{"compound": "bare α-Al2O3(0001)", "system": "surface Al atom (bonded to 5 O; 1.5 Å below the adsorbate-free surface's top heavy atom) beside intact adsorbed hexafluoroacetylacetone (enol), coverage 0.73 per nm²", "method": "r2SCAN ΔSCF on r2SCAN+rVV10 geometries", "remark": "its lab check passed, but had no case like this; its calibration, in a metal, may not carry over; at best metastable, as a reacted form is lower; a bond of the surface opens", "Al 2p3/2 core-electron binding energy (CEBE) from the adsorbate-free substrate's vacuum level on a scale anchored to one measured line [eV]": 78.98}
{"compound": "bare NiAl (110) substrate", "system": "surface Al atom (bonded to 6 Ni and 4 Al, and to N and Si of the adsorbate; level with the adsorbate-free surface's top heavy atom) beside reacted trisilylamine (split into H7NSi3 (on Al and Ni) and 2 × H (on Ni)), adsorption density 1.08 nm⁻²", "method": "r2SCAN ΔSCF on r2SCAN+rVV10 geometries", "remark": "its lab check passed, but had no case like this; its calibration, in a metal, may not carry over; other products may be lower", "Fermi-referenced Al 2p3/2 XPS binding energy calibrated to a single measured peak [eV]": 73.05}
{"compound": "bare RuAl (110) substrate", "system": "surface Al atom (bonded to 6 Ru and 3 Al, and to Cl of the adsorbate; level with the adsorbate-free surface's top heavy atom; one of 2 alike) beside reacted GaCl3 (split into ClGa (on Ru) and 2 × Cl (on Al and Ru)), adsorption density 1.00 nm⁻²", "method": "RPBE ΔSCF on r2SCAN+rVV10 geometries", "remark": "its lab check passed, but had no case like this; its calibration, in a metal, may not carry over; other products may be lower", "Fermi-referenced Al 2p3/2 XPS binding energy calibrated to a single measured peak [eV]": 72.34}
{"compound": "bare AlN (101̄0) substrate", "system": "surface Al atom (bonded to 3 N, and to N of the adsorbate; level with the adsorbate-free surface's top heavy atom) beside intact adsorbed NH3, adsorption density 1.08 nm⁻²", "method": "PBEsol ΔSCF on r2SCAN+rVV10 geometries", "remark": "its lab check passed, but had no case like this; its calibration, in a metal, may not carry over", "Al 2p3/2 core-electron binding energy (CEBE) from the adsorbate-free substrate's vacuum level on a scale anchored to one measured line [eV]": 77.88}